First-principles data

InAlO3 (R3c, #161), -1% biaxial strain in the (10-10) plane / r2SCAN meta-GGA (remark: without LO-TO splitting) / highest zone-center phonon: 712 cm⁻¹
MoMnNi6 (P-6m2, #187) / MACE-MPA-0 (machine-learned potential) / formation energy: -0.1 eV per atom